DFT results

Sn(CH$_{3}$O)$_{2}$Cl$_{2}$ + CH$_{3}$OH → Sn(CH$_{3}$O)$_{3}$Cl + HCl (gas-phase protonolysis) | PW6B95-D3(BJ)//ωB97X-D3(BJ) (remark: the same calculation in ωB97M-V missed its lab check on activation energies; the saddle lies below the separated products) | activation enthalpy at 298 K (from separated reactants, singlet path) 43.0 kJ/mol
homogeneous gas-phase protolytic reaction between RuF₅ and HBr producing RuBrF₄ and HF | PBE0-D3(BJ)//ωB97X-D3(BJ) (remark: the same calculation in ωB97M-V missed its lab check on activation energies) | activation enthalpy at 298 K (from separated reactants, quartet path) -63.3 kJ/mol
gas-phase formation of SiBrF$_{3}$ and BBr$_{2}$F from SiF$_{4}$ and BBr$_{3}$ via ligand exchange | r2SCAN-D4//ωB97X-D3(BJ) (remark: not checked against measurements) | activation enthalpy at 298 K (from separated reactants, singlet path) 110.1 kJ/mol
homogeneous gas reaction SiCl(CH$_{3}$)$_{3}$ + SiF$_{2}$ → CH$_{3}$SiCl(CH$_{3}$)SiF$_{2}$CH$_{3}$ (bond insertion) | r2SCAN-D4//ωB97X-D3(BJ) (remark: the same calculation in ωB97M-V missed its lab check on activation energies) | activation enthalpy at 298 K (from separated reactants, singlet path) 118.0 kJ/mol
gas-phase reaction Rh(Me-amd)(CO)$_{2}$ + F → Rh(CH$_{3}$NC(CH$_{3}$)NCH$_{2}$)(CO)$_{2}$ + HF, Me-amd: N,N'-dimethylacetamidinate | PBE0-D3(BJ)//ωB97X-D3(BJ) (remark: the same calculation in ωB97M-V missed its lab check on activation energies; a lower saddle may exist) | activation enthalpy at 298 K (from separated reactants, doublet path) -130.0 kJ/mol
gas-phase reaction of Rh(C$_{2}$H$_{4}$)(acac) with H$_{2}$S to give RhH(C$_{2}$H$_{4}$)(acac)(SH), acac: acetylacetonate | PBE0-D3(BJ)//ωB97X-D3(BJ) (remark: the same calculation in ωB97M-V missed its lab check on activation energies) | activation enthalpy at 298 K (from separated reactants, singlet path) -108.8 kJ/mol
gas-phase formation of W(CH$_{3}$)$_{5}$Cl and SiH$_{2}$ClCH$_{3}$ from W(CH$_{3}$)$_{6}$ and SiH$_{2}$Cl$_{2}$ via ligand exchange | PBE0-D3(BJ)//ωB97X-D3(BJ) (remark: not checked against measurements) | activation enthalpy at 298 K (from separated reactants, singlet path) 126.9 kJ/mol
gas-phase formation of WO(CH$_{3}$)$_{4}$ and Al(CH$_{3}$)$_{2}$Cl from WO(CH$_{3}$)$_{3}$Cl and Al(CH$_{3}$)$_{3}$ via ligand exchange | PBE0-D3(BJ)//ωB97X-D3(BJ) (remark: not checked against measurements; the saddle lies below the separated products) | activation enthalpy at 298 K (from separated reactants, singlet path) -39.8 kJ/mol